First-principles data

r2SCAN+rVV10 predicts that adsorbed SbBr3 on alpha-cristobalite SiO2(101), 4.9 single SiOH/nm² (not dissociated, surface concentration 0.61E14 cm-2) has a total Bader charge summed over the adsorbate atoms, net of nuclear charge of 0.02 e and an E_vac(after adsorption) − E_vac(before adsorption) of 0.29 eV.

r2SCAN+rVV10 gives O2 adsorbed on aminated monoclinic HfO2(001), with 3.8 bridging NH2 and 3.8 bridging OH per nm² (coverage 0.95 per nm², intact) (remark: the surface is metastable, as it has a lower form) a total Bader charge summed over the adsorbate atoms, net of nuclear charge of -0.02 e, an E_vac(after adsorption) − E_vac(before adsorption) of -0.07 eV and a size of the Hirshfeld-partitioned spin moment on the adsorbed species of 1.96 μB.

rev-vdW-DF2 predicts that Si-terminated IrSi(011) slab (axes b < a < c) carrying adsorbed SiFI2 (remark: some starts fell apart, so it may be short-lived) has a q_Bader(ads) of 0.27 e, a work function shift on adsorption at 1 adsorbate per 1.57 nm² of -0.17 eV and a largest harmonic frequency of the adsorbed species of 834 1/cm.

r2SCAN+rVV10 predicts that adsorbed AlCl3 on hydroxylated hexagonal-phase La2O3(0001) with a hydroxyl density of 10.0 OH nm⁻² (not dissociated, surface concentration 0.83E14 cm-2) (remark: partly dissociated, with a bond stretched by over 18%; one of several forms of this termination; the surface is metastable, as it has a lower form; a bond of the surface opens) has a total Bader charge summed over the adsorbate atoms, net of nuclear charge of 0.08 e and an E_vac(after adsorption) − E_vac(before adsorption) of 2.20 eV.